DFT-LDA run on Ta2O5 (C2/m), (001) surface, 10.3 Å film finished: surface energy = 1.12 J/m2
PW91 run on YAg2 (I4/mmm), (100) surface plane, film 3.6 angstroms in thickness (remark: doubtful: it includes the strain energy of another functional's geometry) finished: surface energy = 1.17 J/m2
DFT (PBEsol) run on B2 MnRh, (110) surface plane, film 10.6 angstroms in thickness finished: surface energy = 2.26 J/m2
PET-OMat-S (machine-learned potential) run on IrCuAl2 (P63mc), (10-10) surface plane, film 10.8 angstroms in thickness finished: surface energy = 1.96 J/m2
DFT (PBEsol) run on ordered Hf0.5Ti0.5O2 (C2), (100) surface plane, film 4.9 angstroms in thickness finished: surface energy = 0.85 J/m2
DFT (PBEsol) run on ordered Ta0.5Nb0.5C (P-6m2), (11-20) surface plane, film 9.1 angstroms in thickness finished: surface energy = 2.78 J/m2
DFT (PBEsol) run on ordered Sc0.6In0.4N (C2/m), (100) surface plane, film 14.0 angstroms in thickness finished: surface energy = 2.92 J/m2
CHGNet 0.3.0 (machine-learned potential) run on hexagonal FeGe (P6/mmm), (10-10) surface, 5.7 Å film finished: surface energy = 1.10 J/m2
r2SCAN meta-GGA run on beta-AuSe (C2/m), (010) surface, 7.5 Å film (remark: doubtful: it includes the strain energy of another functional's geometry) finished: surface energy = 0.93 J/m2
DFT (PBEsol) run on iron trigallide (P42/mnm), (100) surface plane, film 9.3 angstroms in thickness (remark: doubtful) finished: surface energy = 2.05 J/m2
DFT (PBE) run on Al6As4SbP (Cm), (010) surface plane, film 6.1 angstroms in thickness finished: surface energy = 0.75 J/m2
r2SCAN+D3(BJ) run on α-gallium oxide (R-3c), (0001) surface plane, film 6.7 angstroms in thickness (remark: doubtful: it includes the strain energy of another functional's geometry) finished: surface energy = 1.64 J/m2
MACE-MPA-0 (machine-learned potential) run on ThAgPO (P4/nmm), (100) surface, 7.9 Å film finished: surface energy = 1.28 J/m2
DFT (PBE) run on Sb4SeTe5 (Cm), (010) surface, 4.2 Å film finished: surface energy = 0.13 J/m2
RPBE run on hexagonal niobium disilicide, (0001) surface plane, film 8.8 angstroms in thickness (remark: doubtful: it includes the strain energy of another functional's geometry) finished: surface energy = 2.08 J/m2
SevenNet-l3i5+D3(BJ) (machine-learned potential) run on scandium tantalate (I-4m2), (100) surface plane, film 3.9 angstroms in thickness finished: surface energy = 0.88 J/m2
PET-OMat-S (machine-learned potential) run on Pb6S5Se (P-3m1), (10-10) surface, 3.6 Å film finished: surface energy = 0.36 J/m2
DFT (PBE) run on Na2CdPb (F-43m), (110) surface plane, film 8.0 angstroms in thickness finished: surface energy = 0.35 J/m2
r2SCAN+rVV10 run on ordered Hf0.5Zr0.5 (P-6m2), (11-20) surface plane, film 6.4 angstroms in thickness (remark: doubtful: it includes the strain energy of another functional's geometry) finished: surface energy = 2.08 J/m2
PBEsol+D3(BJ) run on KBiS2 (R-3m), (11-20) surface, 6.2 Å film finished: surface energy = 0.89 J/m2
SevenNet-l3i5 (machine-learned potential) run on W2MoSi6 (C222), (001) surface, 6.6 Å film finished: surface energy = 1.39 J/m2
PW91 run on ordered W0.8Mo0.2 (R-3m), (0001) surface plane, film 9.1 angstroms in thickness (remark: doubtful: it includes the strain energy of another functional's geometry) finished: surface energy = 3.45 J/m2
DFT (PBEsol) run on scandium oxide (R-3c), (0001) surface plane, film 9.4 angstroms in thickness finished: surface energy = 1.33 J/m2
r2SCAN+D3(BJ) run on ordered Cd0.2Hg0.8Se (I-4m2), (100) surface plane, film 8.9 angstroms in thickness (remark: doubtful: it includes the strain energy of another functional's geometry) finished: surface energy = 0.31 J/m2
r2SCAN meta-GGA run on Na3Ag2Cl5 (Immm), (010) surface plane, film 11.0 angstroms in thickness finished: surface energy = 0.20 J/m2
DFT (PBEsol) run on Rb2CaHfSe4 (C2/m), (010) surface, 8.1 Å film finished: surface energy = 0.34 J/m2
DFT-LDA run on IrAl3 (C2/m), (010) surface plane, film 7.3 angstroms in thickness (remark: doubtful: it includes the strain energy of another functional's geometry) finished: surface energy = 1.92 J/m2
r2SCAN meta-GGA run on ordered NbAs0.5P0.5 (Imm2), (010) surface plane, film 6.9 angstroms in thickness finished: surface energy = 2.52 J/m2
PET-MAD-S 1.6 (machine-learned potential) run on MoIr3 (Pm-3m), (111) surface plane, film 8.9 angstroms in thickness finished: surface energy = 2.58 J/m2
LAK run on marcasite-type ruthenium diantimonide (Pnnm), (010) surface plane, film 16.7 angstroms in thickness (remark: doubtful: it includes the strain energy of another functional's geometry) finished: surface energy = 0.91 J/m2
revPBE run on hexagonal close-packed aluminum, (10-10) surface plane, film 7.4 angstroms in thickness finished: surface energy = 0.75 J/m2 [experiment: Al (Fm-3m): mean surface energy = 0.98 J/m²]
PET-OMat-S (machine-learned potential) run on MgIn2 (C2/m), (010) surface, 6.5 Å film finished: surface energy = 0.47 J/m2